Computed values

Formula & Functional & Remark & Thermochemical threshold energy at 0 K [eV] \\
\hline
gas-phase dissociative ionization e⁻ + SnMe2(iPr) → SnMe2⁺ + iPr + 2 e⁻ & B2GP-PLYP-D3(BJ)//ωB97X-D3(BJ) & not checked against measurements & 8.97 \\